Task: estimate the r²SCAN result for Ni2CuAl (Fm-3m).
Answer: average volume of nickel atoms by Bader partitioning 14.1 Å3, average volume of copper atoms by Bader partitioning 11.2 Å3 and average volume of aluminum atoms by Bader partitioning 5.7 Å3

Task: estimate the r²SCAN result for AgGaSeS (Cc).
Answer: average volume of silver atoms by Bader partitioning 22.5 Å3, average volume of gallium atoms by Bader partitioning 13.6 Å3, average volume of selenium atoms by Bader partitioning 30.1 Å3 and average volume of sulfur atoms by Bader partitioning 26.2 Å3

Q: What does r²SCAN give for Ce4Pa3UN8 (R-3m)?
A: The average volume of cerium atoms by Bader partitioning is 19.4 Å3, the average volume of protactinium atoms by Bader partitioning is 17.9 Å3, the average volume of uranium atoms by Bader partitioning is 17.2 Å3 and the average volume of nitrogen atoms by Bader partitioning is 12.8 Å3.

Task: estimate the r²SCAN result for RhBiSb (P21/c).
Answer: average volume of rhodium atoms by Bader partitioning 19.8 Å3, average volume of bismuth atoms by Bader partitioning 27.5 Å3 and average volume of antimony atoms by Bader partitioning 24.4 Å3

Q: What does r²SCAN give for Pd12Ag5Au (C2/m)?
A: The average volume of palladium atoms by Bader partitioning is 15.7 Å3, the average volume of silver atoms by Bader partitioning is 15.1 Å3 and the average volume of gold atoms by Bader partitioning is 17.5 Å3.

Q: What does r²SCAN give for KAc2AlO5 (I4/mcm)?
A: The average volume of potassium atoms by Bader partitioning is 18.1 Å3, the average volume of aluminum atoms by Bader partitioning is 3.6 Å3, the average volume of actinium atoms by Bader partitioning is 21.1 Å3 and the average volume of oxygen atoms by Bader partitioning is 16.0 Å3.

Task: estimate the r²SCAN result for Ca8N5 (F-43m).
Answer: average volume of calcium atoms by Bader partitioning 16.0 Å3 and average volume of nitrogen atoms by Bader partitioning 24.7 Å3

Q: What does r2SCAN+U give for BaEr2CoO5 (Immm)?
A: The average volume of barium atoms by Bader partitioning is 22.8 Å3, the average volume of erbium atoms by Bader partitioning is 12.6 Å3, the average volume of cobalt atoms by Bader partitioning is 8.7 Å3 and the average volume of oxygen atoms by Bader partitioning is 13.0 Å3.

Task: estimate the r²SCAN result for Ca3LaMg2 (Pmc21).
Answer: average volume of calcium atoms by Bader partitioning 20.5 Å3, average volume of lanthanum atoms by Bader partitioning 41.1 Å3 and average volume of magnesium atoms by Bader partitioning 53.4 Å3

Q: What does r²SCAN give for Ni6Cu5Zn (Immm)?
A: The average volume of nickel atoms by Bader partitioning is 11.2 Å3, the average volume of copper atoms by Bader partitioning is 10.9 Å3 and the average volume of zinc atoms by Bader partitioning is 10.6 Å3.

Task: estimate the r²SCAN result for Ca3Pt4Ga4 (I-43m).
Answer: average volume of calcium atoms by Bader partitioning 15.1 Å3, average volume of platinum atoms by Bader partitioning 27.6 Å3 and average volume of gallium atoms by Bader partitioning 18.2 Å3

Q: What does r2SCAN+U+rVV10 give for TlVCl3 (P63/mmc)?
A: The average volume of thallium atoms by Bader partitioning is 30.7 Å3, the average volume of vanadium atoms by Bader partitioning is 10.7 Å3 and the average volume of chlorine atoms by Bader partitioning is 26.8 Å3.

Q: What does r²SCAN give for NbVNi (Amm2)?
A: The average volume of niobium atoms by Bader partitioning is 15.6 Å3, the average volume of vanadium atoms by Bader partitioning is 11.9 Å3 and the average volume of nickel atoms by Bader partitioning is 14.0 Å3.

Task: estimate the r2SCAN+rVV10 result for NaMgTeI (P3m1).
Answer: average volume of sodium atoms by Bader partitioning 10.1 Å3, average volume of magnesium atoms by Bader partitioning 7.5 Å3, average volume of tellurium atoms by Bader partitioning 58.3 Å3 and average volume of iodine atoms by Bader partitioning 56.4 Å3

Q: What does r²SCAN give for Ca5Pd6Ge6 (Im-3m)?
A: The average volume of calcium atoms by Bader partitioning is 13.9 Å3, the average volume of palladium atoms by Bader partitioning is 21.0 Å3 and the average volume of germanium atoms by Bader partitioning is 23.8 Å3.

Task: estimate the r²SCAN result for Zr2RhGe (Pmc21).
Answer: average volume of zirconium atoms by Bader partitioning 14.7 Å3, average volume of rhodium atoms by Bader partitioning 23.2 Å3 and average volume of germanium atoms by Bader partitioning 22.4 Å3

Task: estimate the r2SCAN+rVV10 result for P2H4I3 (C2/c).
Answer: average volume of phosphorus atoms by Bader partitioning 18.1 Å3, average volume of hydrogen atoms by Bader partitioning 9.5 Å3 and average volume of iodine atoms by Bader partitioning 44.3 Å3

Q: What does r2SCAN+rVV10 give for C14H8AgN3O3 (P-1)?
A: The average volume of silver atoms by Bader partitioning is 22.4 Å3, the average volume of carbon atoms by Bader partitioning is 11.5 Å3, the average volume of oxygen atoms by Bader partitioning is 15.2 Å3, the average volume of nitrogen atoms by Bader partitioning is 10.8 Å3 and the average volume of hydrogen atoms by Bader partitioning is 6.0 Å3.

Q: What does r²SCAN give for TaFeB2 (Pnma)?
A: The average volume of tantalum atoms by Bader partitioning is 11.8 Å3, the average volume of iron atoms by Bader partitioning is 9.9 Å3 and the average volume of boron atoms by Bader partitioning is 8.5 Å3.

Task: estimate the r2SCAN+rVV10 result for C10H10N2O3 (P-1).
Answer: average volume of carbon atoms by Bader partitioning 9.2 Å3, average volume of hydrogen atoms by Bader partitioning 3.8 Å3, average volume of oxygen atoms by Bader partitioning 17.0 Å3 and average volume of nitrogen atoms by Bader partitioning 14.3 Å3

Task: estimate the r²SCAN result for NiAlSn (F-43m).
Answer: average volume of nickel atoms by Bader partitioning 19.7 Å3, average volume of aluminum atoms by Bader partitioning 9.0 Å3 and average volume of tin atoms by Bader partitioning 22.5 Å3

Task: estimate the r²SCAN result for MgAl2 (Fd-3m).
Answer: average volume of magnesium atoms by Bader partitioning 7.1 Å3 and average volume of aluminum atoms by Bader partitioning 24.0 Å3

Task: estimate the r2SCAN+rVV10 result for C18H17BrN2O2 (P21).
Answer: average volume of carbon atoms by Bader partitioning 9.8 Å3, average volume of hydrogen atoms by Bader partitioning 6.0 Å3, average volume of oxygen atoms by Bader partitioning 17.3 Å3, average volume of nitrogen atoms by Bader partitioning 12.1 Å3 and average volume of bromine atoms by Bader partitioning 35.6 Å3

Q: What does r²SCAN give for Mn5Co6Al (Cmmm)?
A: The average volume of manganese atoms by Bader partitioning is 10.5 Å3, the average volume of cobalt atoms by Bader partitioning is 13.2 Å3 and the average volume of aluminum atoms by Bader partitioning is 5.5 Å3.